First-principles data

r2SCAN+rVV10 run on K(H2)(SH) (space group Pmc2_1) finished: calculated band gap = 4.08 eV